We ran r²SCAN on Sr2CaAu4Sn3 in P-4m2 and found that its states at Fermi level with spin-orbit coupling is 0.44 per eV per atom.
When Al3Ce2Re in P63/mmc is calculated with r²SCAN, the states at Fermi level with spin-orbit coupling is 0.81 per eV per atom.